First-principles data

a shorted capacitor of polar (Pca21) Hf0.5Zr0.5O2 (001) between W(110) electrodes, 8 cation planes thick, ordered alloy, bcc W strained to fit the film, abrupt single-domain model, polarization counted from cubic fluorite, polarized from bottom to top, with one added H atom in the bottom electrode, one per 79 Å², neutral cell, planes counted from the interface that the polarization points away from
functional: r2SCAN+rVV10
remark: not checked against measurements
electronic density of states D(E_F) in cation layer 7: 0.0082 per eV per cation
electronic density of states D(E_F) in cation layer 8: 0.21 per eV per cation

polar Pca2_1 Hf0.5Zr0.5O2(001) slab between the Zr faces of two ZrB2(0001) electrodes shorted together, 8 cation planes thick, ordered alloy, AlB2-type ZrB2 strained to fit the film, abrupt single-domain model, polarization counted from cubic fluorite, polarized from bottom to top, with one O moved from the film's outermost layer into the electrode at the top interface, one per 79 Å², neutral cell, planes counted from the interface that the polarization points away from
functional: r2SCAN+rVV10
remark: not checked against measurements; the moved atom left the layer that it was put in; the film became distorted at an interface
electronic density of states D(E_F) in cation layer 7: 0.12 per eV per cation
electronic density of states D(E_F) in cation layer 8: 0.21 per eV per cation